r2SCAN on HSE06 geometries gives a nitrogen substitutional on oxygen (NO) in monoclinic gallium sesquioxide (charge +2, spin 1/2, on the O site with 3 Ga at a mean 1.91 Å, about C1 symmetry, nucleus: N with 1 O at 1.35 Å and 2 Ga at 1.95 to 2.10 Å, part of the defect and with the most spin) (remark: in a test radical the isotropic part was over 25% off the all-electron value) an isotropic ¹⁴N hfcc of 54.7 MHz and a ¹⁴N anisotropic hyperfine constant b (A∥ = a + 2b) of 36.6 MHz.